Calculated properties

rev-vdW-DF2 gives an ordered monolayer of the phosphonic acid C2H7O3P (R-PO(OH)2 → RPO3H* + H*, R = ethyl, H* on a surface anion) on clean rutile TiO2(110) (coverage 2.61 molecules nm⁻², 1 per surface cell) (remark: sensitive to the slab's thickness) an average number of molecule–surface bonds of 2 per molecule and an average O–Ti bond length (molecule–surface) of 2.04 Å. r2SCAN on r2SCAN+rVV10 geometries predicts that a substrate-free Hf0.5Zr0.5O2 film with a thickness of 6 cation layers, cut parallel to the (100) plane of the polar Pca21 crystal (polar axis c, Hf and Zr in alternate planes, 1×2 cell, bare, doped with 1 Ce for Hf per 51 Å² cell, dopants in the outermost cation layer at the face with the lower vacuum level before doping) (remark: not checked against measurements; the doped film is only metastable; includes a lasting rearrangement of the host) has an energy of solution per Ce ion, fluorite CeO2 taken up, monoclinic HfO2 given off of -0.261 eV per Ce and a doping-induced change in the vacuum-level step (face with the higher undoped vacuum level minus face with the lower) of 0.36 eV. r2SCAN+rVV10 predicts that the band of the bend of NH bonded to three Hf (mixed with the twist of NH2 bonded to two Hf; bend of OH bonded to three Hf; the lower in wavenumber of 2 such; 2 modes per cell) at the reacting site after the step N-H* + HfCl4 → N-HfCl3* + HCl on monoclinic HfO2(001) after amination, bearing bridging NH2 at 3.8 nm⁻² and bridging OH at 3.8 nm⁻² (cell area 1.1 nm²) (remark: the product may have lower forms) has a weight of the assigned motion in the band of 43 %. optB88-vdW//rev-vdW-DF2 gives RhF6 adsorbed on Rh(111) precovered with 9.9 O per nm² (1.01 nm² cell) (remark: the same calculation in rev-vdW-DF2 missed its lab check on clean surfaces; the layer rearranges into a higher form than its reference, and a lower one may exist; the search may have missed a lower arrangement of the layer) an adsorbate binding energy (negative = attractive) of -2.65 eV and a ΔΔE_ads vs. clean surface (positive = weaker binding) of 1.66 eV.